According to PBEsol, a neutral Sb-on-In antisite (site 1 of 4) in In4Ga2AsSb5 (space group P3m1) (36-atom cell) (remark: doubtful) has a total spin moment m_s of the cell of 0.443 Bohr magnetons and a maximum site-projected spin moment of 0.070 Bohr magnetons.
At the r²SCAN level, YVO4 (yttrium orthovanadate) (space group I4_1/amd) shows a cell parameter a of 7.131 Å and a unit cell dimension c of 6.296 Å. Experimentally, it has a = 7.105, c = 6.29 Å (wakefieldite).